First-principles data

MgIr6Al5 (Immm)
functional: r2SCAN
interband part of Im ε(ω) at a photon energy of 0.5 eV: 16
interband part of Im ε(ω) at a photon energy of 0.75 eV: 18
interband part of Im ε(ω) at a photon energy of 1 eV: 16
interband part of Im ε(ω) at a photon energy of 1.25 eV: 18
interband part of Im ε(ω) at a photon energy of 1.5 eV: 18
interband part of Im ε(ω) at a photon energy of 2 eV: 14

tetragonal Ta2VW3 (P4/mmm)
functional: r2SCAN
interband part of Im ε(ω) at a photon energy of 3 eV: 19
interband part of Im ε(ω) at a photon energy of 5 eV: 23

monoclinic YMg2Au8 (C2/m)
functional: r2SCAN
interband part of Im ε(ω) at a photon energy of 3 eV: 8.0
interband part of Im ε(ω) at a photon energy of 5 eV: 5.6

Y8Sb3Te4S (R-3m)
functional: r2SCAN+rVV10
interband part of Im ε(ω) at a photon energy of 3 eV: 7.2
interband part of Im ε(ω) at a photon energy of 5 eV: 8.9

orthorhombic SrZn2Al (Pnma)
functional: r2SCAN
interband part of Im ε(ω) at a photon energy of 0.5 eV: 59
interband part of Im ε(ω) at a photon energy of 0.75 eV: 33
interband part of Im ε(ω) at a photon energy of 1 eV: 25
interband part of Im ε(ω) at a photon energy of 1.25 eV: 22
interband part of Im ε(ω) at a photon energy of 1.5 eV: 20
interband part of Im ε(ω) at a photon energy of 2 eV: 21

tetragonal Sr2YPd4Sb3 (P-4m2)
functional: r2SCAN
interband part of Im ε(ω) at a photon energy of 0.5 eV: 34
interband part of Im ε(ω) at a photon energy of 0.75 eV: 24
interband part of Im ε(ω) at a photon energy of 1 eV: 18
interband part of Im ε(ω) at a photon energy of 1.25 eV: 18
interband part of Im ε(ω) at a photon energy of 1.5 eV: 13
interband part of Im ε(ω) at a photon energy of 2 eV: 12

cubic VCr2Mn (F-43m)
functional: r2SCAN
interband part of Im ε(ω) at a photon energy of 0.5 eV: 44
interband part of Im ε(ω) at a photon energy of 0.75 eV: 32
interband part of Im ε(ω) at a photon energy of 1 eV: 28
interband part of Im ε(ω) at a photon energy of 1.25 eV: 24
interband part of Im ε(ω) at a photon energy of 1.5 eV: 25
interband part of Im ε(ω) at a photon energy of 2 eV: 27

In3Ga (P4/mmm)
functional: r2SCAN
interband part of Im ε(ω) at a photon energy of 3 eV: 4.7
interband part of Im ε(ω) at a photon energy of 5 eV: 1.0